{"formula": "cubic Ga₄As₃P", "sg": "P4̄3m", "xc": "DFT-PBEsol", "ΔHf [eV/atom]": -0.33}
{"formula": "tetragonal GeO₂", "sg": "I4₁/amd", "case": "neutral vacancy on the germanium sublattice (VGe), Ge-rich environment, 30 atoms per supercell", "xc": "PBE+D3(BJ)", "remark": "doubtful: it includes the strain energy of another functional's geometry", "ΔEf [eV]": 11.03}
{"formula": "Mg2AgZn", "sg": "Fm-3m", "case": "neutral Mg-on-Zn antisite, 32-atom cell, from the pure elements", "xc": "DFT-PBE", "ΔEf [eV]": 0.23}
{"formula": "MoCrSiGe", "sg": "P21", "case": "(001) surface, 9.7 Å film", "xc": "DFT-PBE", "net spin moment [μB/atom]": 0.30}
{"formula": "Heusler AlAu₂Mn(110)", "case": "8.9 Å thin film", "xc": "MACE-MPA-0 (machine-learned potential)", "surface energy per unit area [J m⁻²]": 0.84}
{"formula": "orthorhombic titanium tantalum silicide TiTaSi₂", "sg": "Immm", "case": "arsenic-for-silicon substitution (AsSi), +1% biaxial strain in the (010) plane (indexed on the ordered cell), 1 in 16", "xc": "MACE-MPA-0 (machine-learned potential)", "substitution energy [eV]": 0.24}
{"formula": "Al3GaSb4", "sg": "P-43m", "xc": "DFT-PBE", "volume [A^3/atom]": 30.2}
{"formula": "rutile-type MgH₂(001)", "case": "9.0 Å thin film", "xc": "DFT-PBEsol", "E_vac − E_VBM [eV]": 5.41}
{"formula": "orthorhombic strontium calcium hydride SrCaH₄(100)", "sg": "Pmn2₁", "case": "9.3 Å thin film", "xc": "DFT-PBE", "surface energy per unit area [J m⁻²]": 0.55}
{"formula": "monoclinic niobium tantalum vanadium oxide NbTaV₂O₈", "sg": "Pm", "xc": "SevenNet-0 (machine-learned potential)", "isotropic shear modulus μ (Hill approximation) [GPa]": 52.64, "Young's modulus E in the Hill approximation [GPa]": 138.7, "largest normal-mode wavenumber at the simulation cell's Brillouin-zone center [cm-1]": 737.5}
{"formula": "GeSe₂", "case": "neutral vacancy on the germanium sublattice (VGe) in a sheet, Ge-rich environment, 36 atoms per supercell", "xc": "SevenNet-l3i5 (machine-learned potential)", "ΔEf [eV]": 2.77}
{"formula": "hexagonal intermetallic LaYAl₆(112̄0)", "sg": "P6̄m2", "case": "12.9 Å thin film", "xc": "DFT-PBEsol", "work function [eV]": 3.68}
{"formula": "lautite (CuAsS)", "sg": "Pnma", "case": "(010) surface, 7.7 Å film", "xc": "SevenNet-l3i5 (machine-learned potential)", "surface energy per unit area [J m⁻²]": 0.29}
{"formula": "Ge5SiN8", "sg": "I-4", "xc": "DFT-PBEsol", "unit-cell edge length a [Å]": 6.769, "length of lattice vector c [Å]": 6.711}
{"formula": "monoclinic PtHfSSe₃", "sg": "Pm", "case": "two-dimensional structure, 1 layer thick", "xc": "PBE+D3(BJ)", "remark": "doubtful", "electron affinity [eV]": 4.72}
{"formula": "orthorhombic hafnium titanium silicide HfTiSi₂(010)", "sg": "Pmc2₁", "case": "15.4 Å thin film", "xc": "DFT (r2SCAN)", "density of electronic states g(E) within roughly 0.2 eV on either side of the Fermi level [states/eV per atom]": 0.580}
{"formula": "spinel Rh₂MgO₄", "sg": "Fd3̄m", "case": "gold-for-magnesium substitution (AuMg), 1 of 8 replaced", "xc": "DFT-PBE", "unit-cell edge length a [Å]": 8.663, "average bond length at the dopant site (4 nearest neighbors) [Å]": 2.225, "atomic volume change ΔΩ/Ω0 [%]": 1.339}
{"formula": "trigonal Si₂CGe", "sg": "P3m1", "case": "neutral antisite germanium on the carbon sublattice (GeC), calculated in a cell of 36 atoms", "xc": "GFN1-xTB (tight binding)", "density of electronic states g(E) within roughly 0.4 eV on either side of the Fermi level [states/eV per atom]": 0.104}
{"formula": "tetragonal Mn₂SeTe", "sg": "P4mm", "xc": "DFT (LDA)", "net spin moment [μB/atom]": 0.72}
{"formula": "orthorhombic mercury zinc sulfide Hg₂ZnS₃", "sg": "Imm2", "xc": "hybrid DFT (HSE06)", "calculated bandgap energy [eV]": 1.08}
{"formula": "rhombohedral cobalt nickel silicide Co₄NiSi₁₀", "sg": "R3̄m", "xc": "MACE-MPA-0 (machine-learned potential)", "isotropic shear modulus μ (Hill approximation) [GPa]": 68.75, "Young's modulus E in the Hill approximation [GPa]": 183.9, "single-crystal elastic constant C11 [GPa]": 305.9, "single-crystal elastic constant C12 [GPa]": 141.5, "single-crystal elastic constant C13 [GPa]": 118.2, "single-crystal elastic constant C33 [GPa]": 328.2}
{"formula": "orthorhombic Ge₂N₂O(010)", "sg": "Cmc2₁", "case": "11.6 Å thin film", "xc": "PBE+D3(BJ)", "remark": "doubtful: it includes the strain energy of another functional's geometry", "surface energy per unit area [J m⁻²]": 1.68}
{"formula": "Na2MoO4", "sg": "Fd-3m", "case": "Nb substituting for Mo, 1 in 4", "xc": "HSE03", "calculated largest gap near EF [eV]": 4.660, "calculated HOMO-LUMO gap [eV]": 0.281, "net spin magnetisation per cell [μ_B]": 1, "highest spin magnetic moment among all atomic sites [μ_B]": 0.237, "experiment": "undoped Na2MoO4 (Fd-3m): optical gap = 4.57 eV (absorption edge from [F(R)hv]^2 plot, UV-Vis diffuse reflectance)"}
{"formula": "rhombohedral Al₂CTe", "sg": "R3m", "case": "neutral hydrogen interstitial (Hᵢ), 64-atom supercell, referenced to the pure elements", "xc": "SevenNet-l3i5+D3(BJ) (machine-learned potential)", "ΔEf [eV]": -0.10}
{"formula": "rhombohedral Al₄GaAs₃Sb₂(112̄0)", "sg": "R3m", "case": "4.2 Å thin film", "xc": "DFT-PBE", "calculated bandgap energy [eV]": 1.65}
{"formula": "CeO2", "sg": "I41/amd", "xc": "DFT-PBE", "ΔHf [eV/atom]": -3.29, "experiment": "CeO2 (Fm-3m): formation enthalpy = -1088.7 kJ/mol (298 K)"}
{"formula": "BaCP2", "sg": "R-3m", "case": "(10-10) surface, 4.5 Å film", "xc": "HSE06@PBE", "E_vac − E_VBM [eV]": 4.68}
{"formula": "orthorhombic AlBN₂", "sg": "Pmn2₁", "xc": "DFT-PBEsol", "direction-averaged optical dielectric constant": 4.845}
{"formula": "tetragonal niobium molybdenum chromium nitride NbMoCr₂N₂(110)", "sg": "P4mm", "case": "8.5 Å thin film", "xc": "DFT-PBE", "remark": "doubtful", "density of electronic states g(E) within roughly 0.2 eV on either side of the Fermi level [states/eV per atom]": 0.678}
{"formula": "rhombohedral intermetallic RuIr(112̄0)", "sg": "R3̄m", "case": "5.4 Å thin film", "xc": "DFT-PBEsol", "mean nearest-neighbor separation [Å]": 2.536, "slab thickness between the outermost nuclei [Å]": 3.683, "min. internuclear distance [Å]": 2.528}
{"formula": "tetragonal nickel sulfide Ni₃S₄", "sg": "I4₁/amd", "case": "magnesium-for-nickel substitution (MgNi) (6-fold site), 1 of 12 replaced", "xc": "DFT-PBEsol", "density of electronic states g(E) within roughly 0.4 eV on either side of the Fermi level [states/eV per atom]": 0.583}
{"formula": "rock-salt AgCl", "sg": "Fm3̄m", "case": "neutral interstitial silver (Agᵢ), calculated in a cell of 32 atoms", "xc": "DFT-PBE", "calculated largest gap near EF [eV]": 0.628, "calculated HOMO-LUMO gap [eV]": 0.000, "experiment": "undoped AgCl (face-centred cubic, Fm-3m): band gap = 3.3 eV"}